{"compound": "Ag1 Au3", "space_group": "Pm-3m", "method": "DFT (LDA)", "density of states within about 0.4 eV of the Fermi energy [states/eV per atom]": 0.265, "modulus of rigidity (Hill average) [GPa]": 32.43, "Young's modulus (Voigt–Reuss–Hill average) [GPa]": 91.76, "ΔE_mix vs. Fm-3m Ag and Fm-3m Au [meV/atom]": -48.26}
{"compound": "C5 Hf6 N1", "space_group": "C2/m", "system": "Zr substitutional on Hf (Zr_{Hf}) (next to 5 C and 1 N), x_Zr = 16.7%", "method": "r²SCAN+rVV10", "density of states within about 0.4 eV of the Fermi energy [states/eV per atom]": 0.130}